PBEsol run on HfSe5TeZr2, freestanding sheet finished: workfunction = 5.08 eV
PBEsol run on hexagonal BNi6Si2 [P-62m, No. 189] finished: near-Fermi-level density of states (DOS, window half-width ≈ 0.2 eV) = 0.440 states/eV per atom
MACE-MPA-0 (machine-learned potential) run on orthorhombic B4MnV [Pmmm, No. 47], under biaxial strain of +2.4% in the (100) plane finished: E_strain = 13.17 meV/atom, mean in-plane stress σ∥ (positive = tensile) = 10.94 GPa
PET-OMat-S (machine-learned potential) run on body-centered cubic wolfram finished: Hill-averaged shear modulus GH = 141.7 GPa, VRH Young's modulus = 366.2 GPa, elastic stiffness c11 = 490.4 GPa, elastic stiffness c12 = 194.3 GPa, elastic stiffness c44 = 137.7 GPa; vs experiment: shear modulus = 160.6 GPa (bcc), Young's modulus = 411 GPa (bcc), C11 = 533 GPa (bcc), C12 = 198 GPa (bcc, single crystal, 298 K), C44 = 152.7 GPa (single crystal, 293 K, ultrasonic)
PBEsol run on tetragonal LaO8Si2Ta [I-4m2, No. 119] finished: ΔHf = -2.91 eV per atom
PBE run on rhombohedral AlGa2LuO6 [R3, No. 146] finished: unit cell dimension a = 5.135 angstrom, unit-cell parameter c = 13.78 angstrom, ρ_calc = 6.923 g/cm3, ⟨dNN⟩ = 1.950 angstrom
GW (G0W0 from PBE) run on rhombohedral BrClNa2 [R-3m, No. 166], under biaxial strain of +2% in the (10-10) plane finished: calculated direct band gap = 6.694 eV
MACE-MPA-0 (machine-learned potential) run on 211 MAX phase AlCNb2, under biaxial strain of -3% in the (11-20) plane finished: atomic volume = 14.3 Å3/atom